{"formula": "O vacancy near the amorphous SiO₂/amorphous InGaZnO₄ interface", "case": "3.1 Å into the amorphous InGaZnO4 from interface 2", "xc": "HISS", "remark": "one site in one model; the glass itself may hold the carrier; a lower structure may be missing; the same calculation in HSE06 missed its lab check", "(+2/0) charge transition level above the VBM of amorphous InGaZnO₄ [eV]": 2.94}